{"formula": "Sr3Ga4O9", "sg": "P-1", "case": "Li on Sr's site, site 2i at 0.06 0.05 0.19", "xc": "HSE06", "full width at half maximum of the emission band at 300 K for electron capture at charge 0 [eV]": 0.69}
{"formula": "In2ZnCu2S5", "sg": "Cm", "case": "chromium substituting for zinc (Cr_Zn)", "xc": "r2SCAN with HSE06 band edges", "full width at half maximum of the emission band at 300 K for electron capture at charge +1 [eV]": 0.22}
{"formula": "chalcopyrite magnesium silicon arsenide", "case": "arsenic self-interstitial (As_i)", "xc": "r2SCAN with HSE06 band edges", "full width at half maximum of the emission band at 300 K for hole capture at charge -1 [eV]": 0.28}
{"formula": "Sc4In2O9", "sg": "P-3c1", "case": "interstitial Sc", "xc": "r2SCAN with HSE06 band edges", "remark": "further charges may be stable", "full width at half maximum of the emission band at 300 K for hole capture at charge +2 [eV]": 0.61}
{"formula": "ordered BeTe0.6Se0.4", "sg": "I-4m2", "case": "selenium vacancy (V_Se)", "xc": "r2SCAN with HSE06 band edges", "full width at half maximum of the emission band at 300 K for electron capture at charge +2 [eV]": 0.35}
{"formula": "AlAgP2S6", "sg": "Fdd2", "case": "bromine substituting for sulfur (Br_S), site 16b at 0.02 0.24 0.5", "xc": "r2SCAN with HSE06 band edges", "remark": "further charges may be stable", "full width at half maximum of the emission band at 300 K for hole capture at charge -1 [eV]": 0.45}
{"formula": "CaIn2S4", "sg": "Cccm", "case": "Ni on In's site", "xc": "r2SCAN with HSE06 band edges", "full width at half maximum of the emission band at 300 K for electron capture at charge 0 [eV]": 0.40}
{"formula": "wolframite-type scandium orthotantalate", "sg": "P2/c", "case": "fluorine substituting for oxygen (F_O), site 4g at 0.24 0.12 0.59", "xc": "r2SCAN with HSE06 band edges", "full width at half maximum of the emission band at 300 K for hole capture at charge 0 [eV]": 0.70}
{"formula": "Al4Bi2O9", "sg": "Pbam", "case": "bismuth self-interstitial (Bi_i)", "xc": "r2SCAN with HSE06 band edges", "remark": "further charges may be stable", "full width at half maximum of the emission band at 300 K for hole capture at charge +2 [eV]": 0.52}
{"formula": "Zr7Cu4S16", "sg": "R3m", "case": "vanadium substituting for zirconium, site 9b at 0.16 0.84 0.39", "xc": "r2SCAN with HSE06 band edges", "full width at half maximum of the emission band at 300 K for hole capture at charge -1 [eV]": 0.26}
{"formula": "magnesium selenate", "sg": "Cmcm", "case": "interstitial hydrogen atom (H_i)", "xc": "r2SCAN with HSE06 band edges", "full width at half maximum of the emission band at 300 K for hole capture at charge 0 [eV]": 0.93}
{"formula": "ordered SiSe1.5S0.5", "sg": "Cm", "case": "nitrogen substituting for sulfur (N_S)", "xc": "r2SCAN+rVV10 with HSE06 band edges", "remark": "further charges may be stable", "full width at half maximum of the emission band at 300 K for electron capture at charge 0 [eV]": 0.51}
{"formula": "zirconium(IV) molybdate", "sg": "C2/m", "case": "interstitial hydrogen atom (H_i)", "xc": "HSE06", "remark": "further charges may be stable", "full width at half maximum of the emission band at 300 K for hole capture at charge 0 [eV]": 0.82}
{"formula": "Ca5Si2N6", "sg": "C2/m", "case": "iron substituting for calcium (Fe_Ca), site 4i at 0.09 0 0.71", "xc": "r2SCAN with HSE06 band edges", "full width at half maximum of the emission band at 300 K for electron capture at charge +1 [eV]": 0.63}
{"formula": "MoTmO4F", "sg": "C2/m", "case": "interstitial hydrogen atom (H_i)", "xc": "r2SCAN with HSE06 band edges", "full width at half maximum of the emission band at 300 K for hole capture at charge 0 [eV]": 0.80}
{"formula": "6H-zinc monosulfide", "sg": "P6_3mc", "case": "iron substituting for zinc (Fe_Zn), site 2b at 1/3 2/3 0.83", "xc": "r2SCAN with HSE06 band edges", "remark": "further charges may be stable", "full width at half maximum of the emission band at 300 K for electron capture at charge +1 [eV]": 0.29}
{"formula": "Li5AlO4", "sg": "Pbca", "case": "interstitial O", "xc": "r2SCAN with HSE06 band edges", "full width at half maximum of the emission band at 300 K for hole capture at charge -1 [eV]": 0.91}
{"formula": "ZnAlON", "sg": "Pmc21", "case": "N on O's site", "xc": "r2SCAN with HSE06 band edges", "full width at half maximum of the emission band at 300 K for electron capture at charge 0 [eV]": 0.45}
{"formula": "aluminium nitride", "case": "platinum substituting for aluminum (Pt_Al)", "xc": "DD-RSH-CAM", "full width at half maximum of the emission band at 300 K for hole capture at charge -1 [eV]": 0.54}
{"formula": "β-beryllium monoxide", "case": "copper substituting for beryllium (Cu_Be)", "xc": "r2SCAN with HSE06 band edges", "remark": "further charges may be stable", "full width at half maximum of the emission band at 300 K for electron capture at charge 0 [eV]": 0.85}
{"formula": "MgZnSe2", "sg": "Pmn21", "case": "N on Se's site, site 2a at 0 0.87 0.24", "xc": "r2SCAN+rVV10 with HSE06 band edges", "remark": "further charges may be stable", "full width at half maximum of the emission band at 300 K for electron capture at charge 0 [eV]": 0.45}
{"formula": "BaTe4O9", "sg": "C2/c", "case": "barium self-interstitial (Ba_i)", "xc": "r2SCAN with HSE06 band edges", "remark": "further charges may be stable", "full width at half maximum of the emission band at 300 K for hole capture at charge +1 [eV]": 0.72}
{"formula": "ordered Hf0.75Zr0.25O2", "sg": "P-1", "case": "nitrogen substituting for oxygen (N_O), site 2i at 0.05 0.48 0.62", "xc": "r2SCAN with HSE06 band edges", "remark": "further charges may be stable", "full width at half maximum of the emission band at 300 K for electron capture at charge 0 [eV]": 0.69}
{"formula": "Ac3Si2S8I", "sg": "C2/c", "case": "antisite iodine on the sulfur sublattice (I_S), site 8f at 0.07 0.15 0.54", "xc": "r2SCAN+rVV10 with HSE06 band edges", "full width at half maximum of the emission band at 300 K for hole capture at charge -1 [eV]": 0.65}